Pt₂S₅Se₃Te₂ [P1, triclinic]; rVV10; shear modulus (VRH average): 15.74 GPa; Young's modulus (Voigt–Reuss–Hill average): 41.50 GPa; maximum zone-centre vibrational frequency of the computational cell: 278.0 cm-1; alloy formation enthalpy from the C2/m parent compounds PtTeSe₄ and PtTeS₄: -0.017 meV atom⁻¹; VRH Poisson's ratio: 0.319